With HSE06 on r2SCAN geometries, we obtain for substitutional Cr on the Si site at the Si-core 30° Shockley partial in the basal plane of hexagonal SiC (P6_3mc) (4H polytype, Burgers vector 1/3⟨1-100⟩, line along ⟨11-20⟩, glide plane (0001), core structure: glide set, with its core atoms paired along the line, one defect per 12.3 Å of line) (remark: the same calculation in r2SCAN missed its lab check in Si) a defect–dislocation binding energy at E_F = E_V + 0.72 eV, positive for attraction of 0.69 eV and a defect–dislocation binding energy at E_F = E_V + 2.96 eV, positive for attraction of 0.96 eV.
With DFT (r2SCAN), we obtain for substitutional Mn on the Si site at the interstitial-type Frank partial dislocation in cubic Si (Fd-3m) (Burgers vector 1/3⟨111⟩, line along ⟨110⟩, fault plane (111), core structure: 5/7 ring, with every atom fourfold, one defect per 15.4 Å of line) (remark: this method missed its lab check) a defect–dislocation binding energy at E_F = E_V + 0.16 eV, positive for attraction of 1.78 eV and a defect–dislocation binding energy at E_F = E_V + 0.42 eV, positive for attraction of 1.85 eV.